| formula | system | theory | d(Mn–O) for the 6 closest O atoms [Å] | harmonic manganese–oxygen stretch constant for the 6 closest oxygen atoms [eV/Å²] |
|---|---|---|---|---|
| rock-salt MgO | Mn substitutional on Mg, neutral defect with 5 unpaired electrons | r2SCAN | 2.16 | 2.7 |